Simulation summary

According to DFT-HSE06, ZnTa₂O₆ (#5) has a ΔE_f of -2.60 eV/atom. At the DFT-PBEsol level, BaRh₂In (#166) shows a ΔE_f of -0.28 eV/atom. At the optB88-vdW level, scheelite CaWO₄ shows a ΔE_f of -3.02 eV/atom. When it is measured, the formation enthalpy is -392.5 kcal/mol (298 K). According to DFT-r2SCAN, Hf₂GeSb₃ (#115) has a ΔE_f of -0.49 eV/atom. At the DFT-HSE06 level, Hf₂Sn₂PtS₁₀ (#164) (remark: doubtful: it includes the strain energy of another functional's geometry) shows a ΔE_f of -0.96 eV/atom. According to RPA@r²SCAN, Sr₂BaAl (#99) (remark: doubtful: it includes the strain energy of another functional's geometry) has a ΔE_f of -0.07 eV/atom. At the DFT-PBEsol level, Ge₂SnN₄ (#160) (remark: doubtful: two programs disagree under PBEsol) shows a ΔE_f of 0.02 eV/atom. At the MACE-MPA-0 (machine-learned potential) level, Rb2NbCl6 (Fm-3m) shows a ΔE_f of -1.76 eV/atom. Experiment gives it a formation enthalpy of -1619 kJ/mol.